Simulation summary

Q: What does r²SCAN+rVV10 give for the reaction H* + H* → H2(g) (recombinative desorption) at neighbouring atoms of two dimers in one row (Si-H and Si-H) on H-covered Si(001)-2×1, strained by +3.0% in its plane (2.51 nm² cell)?
A: The ZPE correction to the barrier is -0.11 eV and the ΔE_ZPE of the reaction, with the products at infinite separation is -0.16 eV.

Task: estimate the r²SCAN+rVV10 result for the reaction O-Ru(C5H5)* + H2O → O-Ru(OH)* + CpH (co-reactant's ligand exchange; following O-H* + RuCp2 → O-Ru(C5H5)* + CpH; the grafted Ru is bonded to one O and one OH of the surface) on α-cristobalite SiO2(101) with 4.9 single Si-OH groups per nm² (periodic surface cell, 1.63 nm²).
Answer: difference in zero-point energy between the transition state and the adsorbed state -0.19 eV, ZPE(TS) − ZPE(separated reactants) -0.07 eV, change in zero-point energy on adsorption, before reaction 0.12 eV and difference in zero-point energy between the separated products and the separated reactants (products minus reactants) 0.02 eV

Task: estimate the r²SCAN+rVV10 result for the etch step (*N)2(*NH)SiBr + HF(g) + H2O(g) → (*N)2(*NH)SiF + HBr(g) + H2O(g) (HF replacing Br, with H2O as the proton's relay) on NH2/NH-terminated β-Si3N4(0001) (6.0 NH2/nm², 6.0 NH/nm²) (supercell cross-section 1.50 nm²) (remark: the saddle covers only part of the step).
Answer: change in zero-point energy from the adsorbed reactant to the transition state -0.02 eV and ΔZPE (separated reactants → TS) 0.14 eV

Task: estimate the r²SCAN+rVV10 result for the reaction GaCH3(g) + H* → GaH(CH3)* (insertion in a surface bond) at a surface Ge atom next to Si on H-covered Si(001)-2×1 (2.36 nm² cell).
Answer: ZPE(TS) − ZPE(adsorbed reactants) -0.03 eV, ΔZPE (separated reactants → transition state) 0.01 eV, ZPE contribution to the adsorption energy of the intact reactant 0.03 eV and zero-point correction to the reaction energy (from the separated reactants to the product) 0.06 eV